Crystal & System & Functional & Remark & Longitudinal surface stress along the 5.06 Å edge of the surface cell (negative if compressive) [N/m] & Diagonal component of the surface stress tensor perpendicular to the 5.06 Å lattice vector (tension taken as positive) [N/m] & Shear surface stress abs(f12) (axis 1 along the 5.06 Å lattice vector) [N/m] \\
\hline
substrate-free Hf0.5Zr0.5O2 film 6 cation layers thick, cut parallel to the (110) plane of the tetragonal P42/nmc crystal & cations ordered in alternating Hf and Zr planes, 2 HF added to each face of the 26 Å² surface cell, Miller indices for a 3.6 × 3.6 × 5.2 Å cell & r²SCAN+rVV10 & not checked against measurements; it may have no barrier to the lower form; only metastable & 0.91 & 1.48 & 0.00 \\
polar o-phase (Pca21) ZrO2 (001) film with 8 layers of metal ions and vacuum on both sides & P ∥ c, 1×2 cell, 1 O²⁻ moved (P− face → P+ face) per 53 Å² & r²SCAN+rVV10 & not checked against measurements & 1.08 & 1.24 & 1.73 \\